Calculated properties

At the GGA-PBEsol level, tetragonal Ba2FeO6Ta in No. 123 (-0.8% (001) biaxial strain) (remark: not the ground state) shows a net magnetic moment μ of 0.4 μB per atom.
According to r²SCAN, cubic InNi3 in No. 221 has a net magnetic moment μ of 0.2 μB per atom.